[RPBE] Si diffusion in bulk fcc Rh (remark: the same calculation in r2SCAN missed its lab check): diffusion activation energy Q, including any defect formation = 2.62 eV
[RPBE] Ti diffusion along the (11-21)[1-100] symmetric tilt grain boundary in hcp Ru (remark: the same calculation in r2SCAN missed its lab check): activation energy for diffusion along [1-100] (including any defect formation energy) = 3.03 eV, activation energy for diffusion along [11-2-6] (including any defect formation energy) = 3.05 eV, minimum activation energy over directions, referenced to bulk diffusion = -1.69 eV, activation enthalpy of s·δ·D_gb relative to volume diffusion, lowest-energy direction = -2.08 eV